First-principles data

Task: estimate the r²SCAN result for the (11-1) surface of Co4Ga13 [C2/m] (no spin).
Answer: electron work function 4.27 eV

Task: estimate the GGA-PBEsol result for the (21-30) surface plane of CoW [#194] (no spin).
Answer: electron work function 4.61 eV

Q: What does r2SCAN+rVV10 give for the (101) surface of Co2AuTe4 [C2/m] (no spin)?
A: The electron work function is 4.76 eV.

Q: What does r²SCAN give for the (11-20) surface plane of Al9CaNi [#194] (no spin)?
A: The electron work function is 3.95 eV.

Task: estimate the r2SCAN+rVV10 result for the (10-12) surface plane of Ge2Te3 [#162].
Answer: electron work function 4.80 eV

Q: What does r²SCAN give for the (150) surface plane of Bi2OSr3 [#63]?
A: The electron work function is 3.33 eV.

Task: estimate the r²SCAN result for the (301) surface plane of C16SrTa8Ti7 [#2].
Answer: electron work function 3.41 eV

Q: What does r²SCAN give for the (013) surface plane of As4Ca3Pd4 [#71]?
A: The electron work function is 3.47 eV.

Task: estimate the r²SCAN result for the (211) surface plane of Sc2Si2Tc [#127].
Answer: electron work function 4.02 eV

Task: estimate the r²SCAN result for the (10-10) surface plane of Ge3Hf3Zr2 [#193].
Answer: electron work function 4.23 eV

Q: What does r²SCAN give for the (111) surface plane of AlNiTa4 [#124] (no spin)?
A: The electron work function is 4.18 eV.

Task: estimate the r²SCAN result for the (111) surface plane of GdPd5 [#65].
Answer: electron work function 4.12 eV

Q: What does RPBE give for the (110) surface plane of AgSe4Sn3 [#65]?
A: The electron work function is 4.34 eV.

Task: estimate the r²SCAN result for the (211) surface plane of Ag3AlMg4 [#229].
Answer: electron work function 3.94 eV

Q: What does r²SCAN give for the (121) surface plane of Rh2Sr2Zn [#71]?
A: The electron work function is 2.90 eV.

Q: What does r²SCAN give for the (321) surface plane of AlSbTi6 [#200]?
A: The electron work function is 3.62 eV.